tetragonal YOCl (P4/nmm), (100) surface plane, slab thickness = 7.8 Å by PBEsol => E_vac − E_VBM 5.95 eV
C54-TiSi2, (010) surface plane, slab thickness = 10.2 Å by PBEsol => surface energy per unit area 2.20 J/m²
hexagonal Li3P (P63/mmc), Zn substituting for Li (9-fold site), under +2% of biaxial strain in the (0001) plane, 1 in 54 by WC (remark: doubtful: it includes the strain energy of another functional's geometry) => substitution energy 0.98 eV
fcc Pt, (001) surface plane, slab thickness = 3.9 Å by PBE+SOC (remark: doubtful: it includes the strain energy of another functional's geometry) => surface energy per unit area 1.79 J/m²; vs experiment: Pt (Fm-3m): mean surface energy 2.28 J/m² (polycrystal)
NiPtCo, thin (001)-oriented layer, ~13 Å slab cut parallel to {0001} of the hexagonal parent structure, with Pd occupying the outermost Pt sites by PBEsol => calculated band gap 0.00 eV
InSbSeTe2 (R3m), nanosheet, N = 2 layers by PBE+D3(BJ) (remark: doubtful) => E_vac − E_VBM 5.28 eV
In3GaSe2TeS (P31m) by HSE06@PBE => calculated band gap 1.00 eV
InScO3 (R-3) by LDA => volume 11.8 Å³ per atom